r²SCANh gives hexagonal CuS7SiSm3 (P6_3, no. 173) an average volume per atom of 20.9 A^3/atom.
r²SCAN+D3 predicts that orthorhombic BaSb2Zn2 (Pnma, no. 62) has a density of 6.22 g cm⁻³ and an energy relative to competing phases of -58 meV/atom.
DFT-PBE gives LiNbRh2 (Fm-3m) a heat of formation of -0.46 eV atom⁻¹.
hybrid DFT (HSE06) gives tetragonal BaGeN4W (I-4, no. 82) a total magnetic moment per atom of 0.00 Bohr magnetons per atom.
r²SCAN+U gives rhombohedral Mn3O8 (R-3m, no. 166) a density of 4.01 g cm⁻³, an energy relative to competing phases of 423 meV/atom and a DOS at the Fermi level of 0.07 per eV per atom.
r²SCAN+U+rVV10 gives BiMnO3 (R3m) a density of 8.23 g cm⁻³ and a DOS at the Fermi level of 0.12 per eV per atom. Measurements on BiMnO3 (perovskite) find a density of 8.43 g/cm³ (from unit-cell volume).
r²SCAN+U gives monoclinic iron(II) oxide (P2_1/c, no. 14) a current spin polarization along the optimal direction of 0.0 %, a largest altermagnetic band splitting of 0.00 eV, an average altermagnetic spin splitting of 0.000 eV and an energy gain of the most stable altermagnetic configuration over the lowest non-altermagnetic one of -18.5 meV per magnetic atom.
hybrid DFT (HSE06) predicts that monoclinic barium tetrafluoroborate (C2/m, no. 12) has a theoretical E_g of 10.62 eV.
DFT (r2SCAN) predicts that orthorhombic rubidium tetrafluoroberyllate (Pnma, no. 62) has a theoretical lowest direct bandgap of 7.88 eV.
DFT (r2SCAN) gives orthorhombic B2Os2Y (Fddd, no. 70) a density of 11.20 g cm⁻³, an energy relative to competing phases of -44 meV/atom, an energy of cohesion of 7.09 eV atom⁻¹ and a DOS at the Fermi level of 0.30 per eV per atom.
r²SCAN+rVV10 predicts that tetragonal Cs2Sr9Te9 (I4/mmm, no. 139) has a total magnetic moment per atom of 0.05 Bohr magnetons per atom.
r²SCAN+rVV10 gives LiFeS2 (P1) a heat of formation of -0.89 eV atom⁻¹.